DFT results

Task: estimate the r²SCAN+rVV10 result for GaF3(10-14) (R-3c) on top of MgNb2O6(010) (Pbcn).
Answer: work of interfacial separation 1.36 J/m^2, shortest nearest-neighbor distance across the interface 1.92 Å and interface dipole 2.93 eV

Q: What does r²SCAN+rVV10 give for Fm-3m LiBr(100) on Fd-3m MgIn2S4(100)?
A: The work of interfacial separation is 0.241 J/m^2, the shortest nearest-neighbor distance across the interface is 2.53 Å and the interface dipole is -0.262 eV.

Q: What does r²SCAN+rVV10 give for BaTiO3(11-20) (R3m) on top of ZrOS(110) (P213)?
A: The work of interfacial separation is 1.56 J/m^2, the shortest nearest-neighbor distance across the interface is 2.08 Å and the interface dipole is -2.00 eV.

Q: What does r²SCAN+rVV10 give for CaTa4O11(10-12) (P6322) on top of LaYO3(001) (Pnma)?
A: The work of interfacial separation is 2.05 J/m^2, the shortest nearest-neighbor distance across the interface is 1.85 Å and the interface dipole is 1.33 eV.